First-principles data

PBE run on Sr3AlAs3 (strontium aluminum arsenide) [Cmce, No. 64], -4.5% uniaxial strain along [100], other dimensions held finished: hole mass (harmonic mean over directions) = 0.443 m_e, energy relative to the unstrained cell = 16.54 meV/atom, uniaxial stress, positive in tension = -4.257 GPa
PBEsol run on ZnSc2O4 [Fd-3m] finished: hole mass (harmonic mean over directions) = 0.938 m_e
PBE run on InGa2P3 (indium gallium phosphide) [R3, No. 146], at 4.5 GPa finished: hole mass (harmonic mean over directions) = 0.246 m_e
r2SCAN run on BSbO4 [I41/amd, No. 141] finished: hole mass (harmonic mean over directions) = 1.758 m_e
r2SCAN run on ordered Mg0.375Zn0.625S [Pm, No. 6], +2% biaxial strain in the (100) plane finished: hole mass (harmonic mean over directions) = 0.568 m_e, energy relative to the unstrained cell = 5.831 meV/atom, mean in-plane stress, positive in tension = 2.284 GPa
r2SCAN run on ordered Ga0.25Al0.75N [Cm, No. 8], +0.5% biaxial strain in the (001) plane finished: hole mass (harmonic mean over directions) = 0.713 m_e
mBJ run on Mg2GaAl3O8 [Cm], +1.5% uniaxial strain along [010] finished: hole mass (harmonic mean over directions) = 1.797 m_e
PBE run on HfSi3O8 [C2/m, No. 12] finished: hole mass (harmonic mean over directions) = 1.520 m_e
r²SCAN+rVV10 run on ferroelectric orthorhombic zirconia, -1.6% uniaxial strain along [001] finished: hole mass (harmonic mean over directions) = 1.950 m_e, energy relative to the unstrained cell = 2.997 meV/atom, uniaxial stress, positive in tension = -4.958 GPa
PBE run on Rb3TiF7 [P4/mbm] (remark: doubtful: the differences between the cells may be largely numerical noise or rounding) finished: hole mass (harmonic mean over directions) = 5.001 m_e
LDA run on AlBNAs [P-6m2, No. 187], +1% biaxial strain in the (0001) plane, other dimensions held (remark: doubtful) finished: hole mass (harmonic mean over directions) = 0.223 m_e
LDA run on ferroelectric lithium niobate, -1% uniaxial strain along [1-100] finished: hole mass (harmonic mean over directions) = 1.832 m_e
PBEsol run on ordered AlP0.5As0.5 [R3m, No. 160], at 8 GPa finished: hole mass (harmonic mean over directions) = 0.299 m_e
r2SCAN run on Ge3HfTi2O9 [P4mm, No. 99] finished: hole mass (harmonic mean over directions) = 0.803 m_e
MS2 run on ordered AlP0.25As0.75 [Amm2, No. 38] finished: hole mass (harmonic mean over directions) = 0.298 m_e
mBJ run on SrPbZr2O6 [I-42m], +1.5% biaxial strain in the (001) plane (remark: doubtful) finished: hole mass (harmonic mean over directions) = 1.721 m_e
PBE+D3(BJ) run on GaAlO3 (gallium aluminum oxide) [Cm, No. 8], -0.5% biaxial strain in the (001) plane finished: hole mass (harmonic mean over directions) = 3.692 m_e
revPBE+D3(BJ) run on In2Al3P2As3 [Imm2], on the lattice of Ga2Al3P2As3 finished: hole mass (harmonic mean over directions) = 0.261 m_e
PBE run on zinc metastannate [R3c, No. 161], +1.5% uniaxial strain along [0001] (remark: doubtful) finished: hole mass (harmonic mean over directions) = 2.141 m_e
PBEsol run on MgB2ZrO6 [R-3, No. 148], -2.25% biaxial strain in the (0001) plane finished: hole mass (harmonic mean over directions) = 2.323 m_e, energy relative to the unstrained cell = 11.13 meV/atom, mean in-plane stress, positive in tension = -7.886 GPa
PBEsol run on BiLi2PO6 [R3, No. 146] (remark: doubtful) finished: hole mass (harmonic mean over directions) = 3.384 m_e
PBE run on GeC7 [P-43m, No. 215], +0.5% biaxial strain in the (001) plane finished: hole mass (harmonic mean over directions) = 0.347 m_e, energy relative to the unstrained cell = 0.366 meV/atom, mean in-plane stress, positive in tension = 3.705 GPa
mBJ run on β-Sn3N4 [P63/m] (remark: doubtful) finished: hole mass (harmonic mean over directions) = 2.979 m_e
rev-vdW-DF2 run on ordered ZnS0.5Te0.5 [P-4m2, No. 115], -1.5% biaxial strain in the (110) plane finished: hole mass (harmonic mean over directions) = 0.205 m_e, energy relative to the unstrained cell = 2.894 meV/atom, mean in-plane stress, positive in tension = -1.080 GPa